Compound & System & Method & Remark & Log10 of the rate constant of crossing the barrier in s⁻¹ (from the adsorbed state, 25 °C) & Log10 of the rate constant of crossing the barrier in s⁻¹ (from the adsorbed state, 250 °C) & Log10 of the rate constant of crossing the barrier in s⁻¹ (from the adsorbed state, 600 °C) \\
\hline
low-cristobalite SiO2(101) carrying 4.9 single silanol (≡Si–OH) sites per nm² & etch step (*NH)(*O)2SiF + HF(g) + H2O(g) → (*NH)(*O)SiF2 + *OH + H2O(g) (HF breaking the Si-O back bond, with H2O as the proton's relay; NH in place of one of the site's O neighbours), cell area 1.63 nm² & transition-state theory on HSE06-D3(BJ)//r2SCAN+rVV10 with a CCSD(T) cluster correction & r2SCAN+rVV10 missed its lab check on barriers; the products lie above the transition state & -9.5 & -0.5 & 4.3 \\